Computed values

- cubic MnNi3S4 (P-43m, cubic), (110) plane strained biaxially by -2.25%, remaining dimensions unchanged: HSE06 calculated band gap 0.00 eV
- tetragonal SrMnCoP2 (I-4m2, tetragonal): r2SCAN (remark: without LO-TO splitting) highest zone-center phonon frequency 432 cm⁻¹
- Pt2CuAl3 (P4/mmm): PBEsol volume 13.9 Å³ per atom
- rhombohedral CuAlTe2 (R3m, rhombohedral): r2SCAN lowest optical phonon at the zone centre (negative if imaginary) 42.94 cm⁻¹